Relaxed structures from a DFT study of these cases:
- Sb in place of one Ta atom 0.6 Å below the N-terminated ε-TaN(10-11) surface
- Sb in place of one Ta atom 0.9 Å below the N-terminated ε-TaN(10-11) surface
- Sb in place of one Ta atom 3.3 Å below the N-terminated ε-TaN(10-11) surface

They can include metastable forms, forms that only their symmetry keeps from distorting, and reference structures, such as a clean host or a free molecule. Many lattices were held, and may come from another functional. Learned potentials proposed many of the starting structures, and made any amorphous part.

A slab (45 N, 1 Sb and 44 Ta atoms), relaxed in rev-vdW-DF2 with the first 33 atoms held:
90
Lattice="9.488 0 0 -3.4012 8.8574 0 0 0 25.2" pbc="T T F"
N 0.359 2.33 5.5
N 5.551 5.282 5.5
N 1.255 8.235 5.5
Ta 6.535 0.306 6.053
Ta 2.239 3.258 6.053
Ta -2.057 6.211 6.053
Ta 0.359 0.523 6.462
N 7.238 2.316 6.462
Ta 5.551 3.475 6.462
N 2.942 5.268 6.462
Ta 1.254 6.428 6.462
N -1.355 8.221 6.462
Ta 3.671 0.74 6.87
Ta -0.625 3.692 6.87
Ta 4.566 6.645 6.87
N 3.864 2.828 7.423
N -0.433 5.78 7.423
N 4.759 8.732 7.423
N 5.551 0.68 7.949
N 1.254 3.633 7.949
N 6.446 6.585 7.949
Ta 7.431 1.608 8.502
Ta 3.134 4.561 8.502
Ta -1.162 7.513 8.502
N 2.942 0.666 8.91
Ta 1.254 1.825 8.91
N -1.355 3.619 8.91
Ta 6.446 4.778 8.91
N 3.837 6.571 8.91
Ta 2.15 7.73 8.91
Ta 4.566 2.043 9.318
Ta 0.27 4.995 9.318
Ta 5.462 7.948 9.318
N -0.432 1.182 9.874
N 4.766 4.129 9.881
N 0.467 7.082 9.875
N 6.444 1.985 10.408
N 2.151 4.929 10.402
N -2.147 7.883 10.402
Ta -0.266 8.816 10.95
Ta 8.324 2.92 10.958
Ta 4.036 5.864 10.951
Ta 6.447 0.176 11.35
N 3.84 1.968 11.366
Ta 2.154 3.124 11.355
N -0.461 4.927 11.369
Ta -2.149 6.08 11.363
N 4.731 7.879 11.354
Ta 0.273 0.397 11.765
Ta 5.469 3.356 11.802
Ta 1.168 6.296 11.772
N 0.466 2.493 12.32
N 5.665 5.437 12.337
N 1.364 8.385 12.311
N 2.153 0.319 12.844
N 3.047 6.225 12.835
N 7.345 3.3 12.869
Ta 4.032 1.253 13.413
Ta -0.27 4.221 13.437
Ta 4.939 7.175 13.402
N 9.042 0.313 13.803
Ta 7.363 1.477 13.799
N 4.735 3.272 13.826
Ta 3.038 4.415 13.789
N 0.429 6.219 13.807
Ta -1.262 7.377 13.823
Ta 1.167 1.688 14.209
Ta 2.071 7.587 14.21
Ta 6.369 4.705 14.317
N 5.666 0.824 14.743
N 6.517 6.765 14.747
N 1.353 3.782 14.758
N 3.039 1.58 15.281
N -1.243 4.51 15.336
N 3.96 7.493 15.289
Ta 4.907 2.613 15.902
Ta 0.69 5.584 15.896
Ta 5.901 8.511 15.873
N 0.424 1.664 16.229
Ta 8.162 2.674 16.187
N 5.446 4.544 16.203
Ta 3.842 5.623 16.199
Ta -0.372 8.591 16.223
N 1.398 7.56 16.271
Ta 6.391 0.113 16.541
Ta 2.072 3.044 16.552
N 6.507 2.01 17.105
N 2.217 4.927 17.146
N -2.036 8.142 17.2
Sb -1.581 6.133 17.597

A slab (45 N, 1 Sb and 44 Ta atoms), relaxed in rev-vdW-DF2 with the first 33 atoms held:
90
Lattice="9.488 0 0 -3.4012 8.8574 0 0 0 25.2" pbc="T T F"
N 0.359 2.33 5.5
N 5.551 5.282 5.5
N 1.255 8.235 5.5
Ta 6.535 0.306 6.053
Ta 2.239 3.258 6.053
Ta -2.057 6.211 6.053
Ta 0.359 0.523 6.462
N 7.238 2.316 6.462
Ta 5.551 3.475 6.462
N 2.942 5.268 6.462
Ta 1.254 6.428 6.462
N -1.355 8.221 6.462
Ta 3.671 0.74 6.87
Ta -0.625 3.692 6.87
Ta 4.566 6.645 6.87
N 3.864 2.828 7.423
N -0.433 5.78 7.423
N 4.759 8.732 7.423
N 5.551 0.68 7.949
N 1.254 3.633 7.949
N 6.446 6.585 7.949
Ta 7.431 1.608 8.502
Ta 3.134 4.561 8.502
Ta -1.162 7.513 8.502
N 2.942 0.666 8.91
Ta 1.254 1.825 8.91
N -1.355 3.619 8.91
Ta 6.446 4.778 8.91
N 3.837 6.571 8.91
Ta 2.15 7.73 8.91
Ta 4.566 2.043 9.318
Ta 0.27 4.995 9.318
Ta 5.462 7.948 9.318
N -0.431 1.18 9.873
N 4.766 4.13 9.883
N 0.466 7.084 9.873
N 6.444 1.984 10.408
N 2.15 4.931 10.402
N -2.146 7.882 10.403
Ta -0.266 8.819 10.949
Ta 8.326 2.916 10.955
Ta 4.034 5.865 10.953
Ta 6.445 0.176 11.355
N 3.842 1.972 11.366
Ta 2.156 3.124 11.355
N -0.461 4.925 11.362
Ta -2.15 6.079 11.36
N 4.728 7.878 11.356
Ta 0.271 0.393 11.766
Ta 5.473 3.358 11.805
Ta 1.165 6.299 11.768
N 0.47 2.484 12.317
N 5.665 5.44 12.343
N 1.361 8.39 12.316
N 2.153 0.317 12.841
N 3.038 6.237 12.837
N 7.353 3.293 12.866
Ta 4.034 1.268 13.414
Ta -0.263 4.209 13.423
Ta 4.923 7.172 13.404
N 9.038 0.304 13.805
Ta 7.362 1.476 13.806
N 4.752 3.283 13.835
Ta 3.053 4.429 13.795
N 0.425 6.213 13.793
Ta -1.273 7.374 13.824
Ta 1.165 1.675 14.212
Ta 2.05 7.596 14.221
Ta 6.397 4.704 14.319
N 1.373 3.771 14.745
N 6.507 6.75 14.713
N 5.655 0.836 14.752
N 3.035 1.583 15.278
N -1.187 4.528 15.336
N 3.926 7.528 15.306
Ta 0.708 5.55 15.822
Ta 4.926 2.623 15.907
Ta 5.886 8.472 15.871
Ta 8.2 2.687 16.19
N 5.524 4.588 16.248
Ta 3.843 5.657 16.205
Ta -0.411 8.601 16.223
N 0.453 1.633 16.264
N 1.322 7.534 16.287
Ta 6.346 0.144 16.55
Ta 2.079 3.039 16.551
N 6.533 2.041 17.108
N 2.213 4.939 17.122
N -2.012 7.908 17.125
Sb 6.351 6.251 17.805

A slab (45 N, 1 Sb and 44 Ta atoms), relaxed in rev-vdW-DF2 with the first 33 atoms held:
90
Lattice="9.488 0 0 -3.4012 8.8574 0 0 0 25.2" pbc="T T F"
N 0.359 2.33 5.5
N 5.551 5.282 5.5
N 1.255 8.235 5.5
Ta 6.535 0.306 6.053
Ta 2.239 3.258 6.053
Ta -2.057 6.211 6.053
Ta 0.359 0.523 6.462
N 7.238 2.316 6.462
Ta 5.551 3.475 6.462
N 2.942 5.268 6.462
Ta 1.254 6.428 6.462
N -1.355 8.221 6.462
Ta 3.671 0.74 6.87
Ta -0.625 3.692 6.87
Ta 4.566 6.645 6.87
N 3.864 2.828 7.423
N -0.433 5.78 7.423
N 4.759 8.732 7.423
N 5.551 0.68 7.949
N 1.254 3.633 7.949
N 6.446 6.585 7.949
Ta 7.431 1.608 8.502
Ta 3.134 4.561 8.502
Ta -1.162 7.513 8.502
N 2.942 0.666 8.91
Ta 1.254 1.825 8.91
N -1.355 3.619 8.91
Ta 6.446 4.778 8.91
N 3.837 6.571 8.91
Ta 2.15 7.73 8.91
Ta 4.566 2.043 9.318
Ta 0.27 4.995 9.318
Ta 5.462 7.948 9.318
N -0.429 1.183 9.875
N 4.766 4.127 9.878
N 0.464 7.083 9.874
N 6.448 1.984 10.41
N 2.147 4.93 10.404
N -2.144 7.883 10.403
Ta 4.032 5.858 10.944
Ta 8.328 2.917 10.964
Ta -0.269 8.82 10.95
N 4.733 7.877 11.334
Ta 6.447 0.174 11.354
N 3.84 1.977 11.364
Ta 2.153 3.129 11.372
N -0.462 4.921 11.37
Ta -2.143 6.08 11.363
Ta 0.28 0.398 11.769
Ta 5.476 3.361 11.803
Ta 1.154 6.292 11.771
N 0.47 2.484 12.336
N 5.668 5.433 12.33
N 1.35 8.39 12.298
N 3.032 6.225 12.822
N 2.16 0.319 12.852
N 7.352 3.29 12.88
Ta 4.044 1.282 13.404
Ta 4.924 7.173 13.351
Ta -0.269 4.211 13.45
N 9.054 0.296 13.82
Ta 7.369 1.464 13.809
N 4.743 3.305 13.84
Ta 3.038 4.429 13.807
N 0.416 6.214 13.821
Ta -1.27 7.384 13.848
Ta 1.171 1.66 14.234
Ta 2.044 7.612 14.175
Ta 6.385 4.702 14.335
N 5.663 0.84 14.744
N 6.479 6.751 14.709
N 1.359 3.786 14.787
N 3.9 7.504 15.118
N 3.057 1.653 15.262
N -1.216 4.485 15.328
Ta 4.96 2.627 15.903
Ta 0.671 5.578 15.925
Ta 5.878 8.351 15.91
Ta 8.235 2.66 16.196
N 5.444 4.561 16.228
N 1.402 7.589 16.223
Ta -0.248 8.673 16.179
N 0.474 1.525 16.29
Ta 3.927 5.774 16.327
Ta 6.478 0.001 16.599
Ta 2.085 3.07 16.565
N 6.593 1.975 17.081
N 2.25 4.983 17.128
N 4.537 7.755 17.386
Sb -1.648 6.839 17.553

A slab (45 N, 1 Sb and 44 Ta atoms), relaxed in rev-vdW-DF2 with the first 33 atoms held:
90
Lattice="9.488 0 0 -3.4012 8.8574 0 0 0 25.2" pbc="T T F"
N 0.359 2.33 5.5
N 5.551 5.282 5.5
N 1.255 8.235 5.5
Ta 6.535 0.306 6.053
Ta 2.239 3.258 6.053
Ta -2.057 6.211 6.053
Ta 0.359 0.523 6.462
N 7.238 2.316 6.462
Ta 5.551 3.475 6.462
N 2.942 5.268 6.462
Ta 1.254 6.428 6.462
N -1.355 8.221 6.462
Ta 3.671 0.74 6.87
Ta -0.625 3.692 6.87
Ta 4.566 6.645 6.87
N 3.864 2.828 7.423
N -0.433 5.78 7.423
N 4.759 8.732 7.423
N 5.551 0.68 7.949
N 1.254 3.633 7.949
N 6.446 6.585 7.949
Ta 7.431 1.608 8.502
Ta 3.134 4.561 8.502
Ta -1.162 7.513 8.502
N 2.942 0.666 8.91
Ta 1.254 1.825 8.91
N -1.355 3.619 8.91
Ta 6.446 4.778 8.91
N 3.837 6.571 8.91
Ta 2.15 7.73 8.91
Ta 4.566 2.043 9.318
Ta 0.27 4.995 9.318
Ta 5.462 7.948 9.318
N -0.429 1.18 9.876
N 4.764 4.132 9.875
N 0.466 7.082 9.879
N 6.448 1.979 10.404
N 2.147 4.933 10.405
N -2.144 7.891 10.406
Ta 4.029 5.866 10.945
Ta 8.333 2.917 10.955
Ta -0.265 8.825 10.951
Ta 6.444 0.172 11.354
N 3.84 1.975 11.366
Ta 2.154 3.129 11.365
N -0.457 4.925 11.386
Ta -2.129 6.098 11.382
N 4.732 7.877 11.359
Ta 0.282 0.401 11.769
Ta 5.472 3.351 11.768
Ta 1.158 6.296 11.781
N 0.472 2.491 12.333
N 5.665 5.439 12.316
N 1.357 8.38 12.303
N 3.044 6.223 12.84
N 2.163 0.337 12.866
N 7.355 3.28 12.851
Ta 4.032 1.264 13.418
Ta 4.923 7.16 13.392
Ta -0.268 4.214 13.455
N 9.036 0.31 13.778
Ta 7.352 1.469 13.813
N 4.755 3.283 13.791
Ta 3.042 4.421 13.804
N 0.425 6.219 13.842
Ta -1.237 7.409 13.846
Ta 1.176 1.693 14.235
Ta 6.378 4.644 14.218
Ta 2.051 7.581 14.21
N 6.541 6.733 14.74
N 5.633 0.809 14.756
N 1.35 3.792 14.779
N 3.914 7.522 15.218
N 3.061 1.694 15.251
N -1.249 4.547 15.402
Ta 4.927 2.642 15.822
Ta 0.715 5.563 15.912
Ta 5.761 8.553 15.86
Ta 8.161 2.662 16.225
N 0.42 1.6 16.297
N 5.583 4.546 16.253
Ta 3.919 5.708 16.322
N 1.514 7.472 16.358
Ta 6.414 0.101 16.515
Ta 2.125 3.031 16.532
Ta 6.997 6.063 16.596
Sb -0.544 8.063 16.973
N 6.482 1.987 17.123
N 2.266 4.924 17.159
N 5.352 7.009 17.278

A slab (45 N, 1 Sb and 44 Ta atoms), relaxed in rev-vdW-DF2 with the first 33 atoms held:
90
Lattice="9.488 0 0 -3.4012 8.8574 0 0 0 25.2" pbc="T T F"
N 0.359 2.33 5.5
N 5.551 5.282 5.5
N 1.255 8.235 5.5
Ta 6.535 0.306 6.053
Ta 2.239 3.258 6.053
Ta -2.057 6.211 6.053
Ta 0.359 0.523 6.462
N 7.238 2.316 6.462
Ta 5.551 3.475 6.462
N 2.942 5.268 6.462
Ta 1.254 6.428 6.462
N -1.355 8.221 6.462
Ta 3.671 0.74 6.87
Ta -0.625 3.692 6.87
Ta 4.566 6.645 6.87
N 3.864 2.828 7.423
N -0.433 5.78 7.423
N 4.759 8.732 7.423
N 5.551 0.68 7.949
N 1.254 3.633 7.949
N 6.446 6.585 7.949
Ta 7.431 1.608 8.502
Ta 3.134 4.561 8.502
Ta -1.162 7.513 8.502
N 2.942 0.666 8.91
Ta 1.254 1.825 8.91
N -1.355 3.619 8.91
Ta 6.446 4.778 8.91
N 3.837 6.571 8.91
Ta 2.15 7.73 8.91
Ta 4.566 2.043 9.318
Ta 0.27 4.995 9.318
Ta 5.462 7.948 9.318
N -0.428 1.178 9.877
N 4.764 4.132 9.875
N 0.466 7.085 9.879
N 6.446 1.978 10.404
N 2.149 4.933 10.404
N -2.144 7.89 10.406
Ta 4.032 5.87 10.948
Ta 8.331 2.914 10.952
Ta -0.264 8.825 10.954
Ta 6.442 0.17 11.355
N 3.838 1.974 11.369
Ta 2.153 3.127 11.358
N -0.453 4.922 11.374
Ta -2.131 6.095 11.38
N 4.732 7.881 11.363
Ta 0.277 0.4 11.778
Ta 5.47 3.351 11.768
Ta 1.166 6.298 11.779
N 0.473 2.487 12.329
N 5.661 5.443 12.317
N 1.358 8.387 12.315
N 7.351 3.281 12.847
N 3.05 6.236 12.846
N 2.158 0.324 12.873
Ta 4.029 1.265 13.431
Ta -0.262 4.214 13.43
Ta 4.928 7.174 13.412
N 9.032 0.317 13.802
Ta 7.35 1.469 13.814
N 4.75 3.281 13.796
Ta 3.052 4.43 13.801
N 0.426 6.221 13.816
Ta -1.257 7.363 13.787
Ta 1.167 1.7 14.24
Ta 6.366 4.65 14.214
Ta 2.052 7.589 14.231
N 5.641 0.817 14.754
N 1.35 3.797 14.765
N 6.551 6.744 14.759
N 3.069 1.695 15.287
N -1.247 4.518 15.349
N 3.949 7.505 15.268
Ta 4.931 2.665 15.844
Ta 0.671 5.589 15.887
Ta 5.843 8.541 15.917
Ta 8.141 2.659 16.222
Ta 3.841 5.665 16.22
N 0.417 1.671 16.288
N 5.594 4.632 16.258
N 1.484 7.523 16.373
Ta 6.396 0.105 16.534
Ta 2.097 3.034 16.523
Ta -2.293 6.022 16.552
N 6.445 1.992 17.136
N 2.221 4.937 17.133
N -2.279 7.872 17.283
Sb -0.222 7.685 17.819

A slab (45 N, 1 Sb and 44 Ta atoms), relaxed in rev-vdW-DF2 with the first 33 atoms held:
90
Lattice="9.488 0 0 -3.4012 8.8574 0 0 0 25.2" pbc="T T F"
N 0.359 2.33 5.5
N 5.551 5.282 5.5
N 1.255 8.235 5.5
Ta 6.535 0.306 6.053
Ta 2.239 3.258 6.053
Ta -2.057 6.211 6.053
Ta 0.359 0.523 6.462
N 7.238 2.316 6.462
Ta 5.551 3.475 6.462
N 2.942 5.268 6.462
Ta 1.254 6.428 6.462
N -1.355 8.221 6.462
Ta 3.671 0.74 6.87
Ta -0.625 3.692 6.87
Ta 4.566 6.645 6.87
N 3.864 2.828 7.423
N -0.433 5.78 7.423
N 4.759 8.732 7.423
N 5.551 0.68 7.949
N 1.254 3.633 7.949
N 6.446 6.585 7.949
Ta 7.431 1.608 8.502
Ta 3.134 4.561 8.502
Ta -1.162 7.513 8.502
N 2.942 0.666 8.91
Ta 1.254 1.825 8.91
N -1.355 3.619 8.91
Ta 6.446 4.778 8.91
N 3.837 6.571 8.91
Ta 2.15 7.73 8.91
Ta 4.566 2.043 9.318
Ta 0.27 4.995 9.318
Ta 5.462 7.948 9.318
N -0.436 1.183 9.871
N 4.766 4.131 9.876
N 0.468 7.08 9.876
N 6.443 1.975 10.407
N 2.154 4.916 10.403
N -2.147 7.895 10.421
Ta -0.262 8.838 10.929
Ta 8.314 2.923 10.954
Ta 4.041 5.863 10.954
N 3.853 1.982 11.35
Ta 6.437 0.167 11.366
Ta 2.147 3.113 11.366
N -0.456 4.927 11.391
Ta -2.15 6.075 11.362
N 4.727 7.873 11.37
Ta 0.248 0.421 11.758
Ta 5.464 3.35 11.777
Ta 1.195 6.273 11.769
N 0.435 2.494 12.313
N 1.342 8.375 12.326
N 5.664 5.437 12.356
N 2.143 0.462 12.77
N 3.064 6.223 12.844
N 7.33 3.266 12.861
Ta 4.029 1.274 13.401
Ta -0.269 4.179 13.434
Ta 4.897 7.154 13.439
N 9.035 0.288 13.825
Ta 7.342 1.451 13.814
N 4.713 3.243 13.82
Ta 3.034 4.412 13.814
N 0.548 6.112 13.826
Sb -1.241 7.368 13.786
Ta 1.136 1.699 14.216
Ta 2.066 7.579 14.233
Ta 6.311 4.588 14.264
N 5.642 0.813 14.767
N 1.355 3.745 14.788
N 6.375 6.637 14.897
N 3.003 1.539 15.262
N -1.281 4.542 15.301
N 3.897 7.494 15.31
Ta 4.918 2.575 15.91
Ta 0.69 5.533 15.915
Ta 5.806 8.535 15.927
Ta 8.159 2.693 16.246
Ta 3.881 5.625 16.24
N 0.41 1.638 16.301
N 5.576 4.525 16.337
N 1.312 7.54 16.281
Ta -0.422 8.577 16.256
Ta 6.359 0.102 16.571
Ta 2.074 3.01 16.578
Ta -2.282 5.961 16.593
N 6.517 1.996 17.135
N 2.244 4.922 17.133
N -2.097 7.874 17.104

A slab (45 N, 1 Sb and 44 Ta atoms), relaxed in rev-vdW-DF2 with the first 33 atoms held:
90
Lattice="9.488 0 0 -3.4012 8.8574 0 0 0 25.2" pbc="T T F"
N 0.359 2.33 5.5
N 5.551 5.282 5.5
N 1.255 8.235 5.5
Ta 6.535 0.306 6.053
Ta 2.239 3.258 6.053
Ta -2.057 6.211 6.053
Ta 0.359 0.523 6.462
N 7.238 2.316 6.462
Ta 5.551 3.475 6.462
N 2.942 5.268 6.462
Ta 1.254 6.428 6.462
N -1.355 8.221 6.462
Ta 3.671 0.74 6.87
Ta -0.625 3.692 6.87
Ta 4.566 6.645 6.87
N 3.864 2.828 7.423
N -0.433 5.78 7.423
N 4.759 8.732 7.423
N 5.551 0.68 7.949
N 1.254 3.633 7.949
N 6.446 6.585 7.949
Ta 7.431 1.608 8.502
Ta 3.134 4.561 8.502
Ta -1.162 7.513 8.502
N 2.942 0.666 8.91
Ta 1.254 1.825 8.91
N -1.355 3.619 8.91
Ta 6.446 4.778 8.91
N 3.837 6.571 8.91
Ta 2.15 7.73 8.91
Ta 4.566 2.043 9.318
Ta 0.27 4.995 9.318
Ta 5.462 7.948 9.318
N -0.437 1.184 9.869
N 4.769 4.13 9.887
N 0.471 7.078 9.874
N 6.446 1.98 10.419
N 2.157 4.927 10.4
N -2.154 7.879 10.401
Ta 8.323 2.925 10.951
Ta 4.039 5.858 10.961
Ta -0.259 8.816 10.954
N 3.826 1.973 11.293
Ta 6.439 0.174 11.372
Ta 2.161 3.129 11.354
N -0.455 4.931 11.364
Ta -2.144 6.077 11.366
N 4.721 7.869 11.364
Ta 0.241 0.389 11.758
Ta 5.457 3.33 11.818
Ta 1.19 6.292 11.778
N 0.463 2.503 12.3
N 5.666 5.438 12.339
N 1.377 8.317 12.271
N 2.041 0.264 12.778
N 7.362 3.299 12.854
N 3.064 6.243 12.88
Ta -0.241 4.246 13.418
Ta 4.93 7.169 13.427
Sb 3.819 1.307 13.695
N 9.031 0.305 13.819
Ta 7.391 1.502 13.842
N 0.461 6.258 13.839
Ta -1.251 7.381 13.809
N 4.841 3.358 13.927
Ta 3.091 4.433 13.855
Ta 1.097 1.712 14.212
Ta 6.414 4.683 14.247
Ta 2.078 7.659 14.243
N 1.35 3.811 14.765
N 6.578 6.759 14.787
N 5.832 0.87 14.961
N -1.195 4.587 15.33
N 3.964 7.503 15.309
Ta 0.708 5.616 15.896
Ta 5.891 8.541 15.897
Ta 5.15 2.652 16.015
Ta 3.931 5.678 16.248
N 0.505 1.666 16.274
Ta 8.285 2.731 16.251
N 1.344 7.642 16.308
Ta -0.386 8.709 16.327
N 5.705 4.641 16.353
Ta 2.156 2.985 16.557
Ta -2.156 6.077 16.592
Ta 6.542 0.094 16.663
N 3.6 1.703 17.082
N 2.305 4.94 17.097
N 6.715 1.995 17.238
N -2.01 7.956 17.17
